Simulation summary

- VCo6Ge6 in P6/mmm, on the lattice of HfCo6Ge6: optB86b-vdW electronic DOS in a window of about ±0.4 eV centered on the Fermi energy 0.878 states/eV per atom, spin polarisation of the electronic states near the Fermi level 7.60 %, maximum atom-resolved spin moment 1.342 μ_B
- BaSrZrTaO6 in P4/nmm, +2.25% shear strain between [001] and [110]: r²SCAN electronic DOS in a window of about ±0.4 eV centered on the Fermi energy 0.197 states/eV per atom, elastic strain energy 1.608 meV/atom, stress in shear 1.608 GPa
- YPt2Ge2 in I4/mmm: r2SCAN-L electronic DOS in a window of about ±0.4 eV centered on the Fermi energy 0.536 states/eV per atom
- Cm3CdO4 in R-3m: LDA+U (remark: doubtful) electronic DOS in a window of about ±0.4 eV centered on the Fermi energy 0.301 states/eV per atom
- In2GaAs3 in C2/m, +1% biaxial strain in the (001) plane: HSE electronic DOS in a window of about ±0.4 eV centered on the Fermi energy 0.257 states/eV per atom
- NbPt in Pnma: HISS electronic DOS in a window of about ±0.4 eV centered on the Fermi energy 0.443 states/eV per atom
- CaTiIrAl in P4/nmm: r²SCAN (remark: doubtful) electronic DOS in a window of about ±0.4 eV centered on the Fermi energy 0.343 states/eV per atom
- WAs in Cmcm, +3% biaxial strain in the (001) plane, other dimensions held: SCAN electronic DOS in a window of about ±0.4 eV centered on the Fermi energy 0.545 states/eV per atom
- Be12Ta in I4/mmm: WC electronic DOS in a window of about ±0.4 eV centered on the Fermi energy 0.192 states/eV per atom
- TaMo3Se8 in Imm2: mTASK electronic DOS in a window of about ±0.4 eV centered on the Fermi energy 0.269 states/eV per atom
- HfPdAgAl in P-43m: MVS electronic DOS in a window of about ±0.4 eV centered on the Fermi energy 0.371 states/eV per atom
- V2Pt2Se7Te in P3m1, no spin: rVV10 electronic DOS in a window of about ±0.4 eV centered on the Fermi energy 0.661 states/eV per atom, ΔE with respect to the FM-initialized state 169.0 meV per V atom